Computed values

formula	space group	case	theory	remark	result
Co2Ni3Si10	I4/mmm	Sb substituting for Si (site 3 of 3), 5% Sb	r2SCAN	-	cell length a 3.815 Å; lattice constant c 27.01 Å; average of the 4 shortest interatomic distances from the doping site 2.450 Å; change in cell volume per atom 3.324 %
SnGeSi	I-4m2, no. 119	-	r2SCAN	-	cell length a 4.164 Å; lattice constant c 17.71 Å
SrAuGa2Sn intermetallic	Imm2, no. 44	(100) surface, 8.7-Å-thick slab	AM05	doubtful	DOS near EF (about ±0.2 eV) 0.517 states/eV per atom
Zr5RuCo4 intermetallic	P4/mmm, no. 123	(110) surface, 9.0-Å-thick slab	r2SCAN	-	calculated band gap 0.0 eV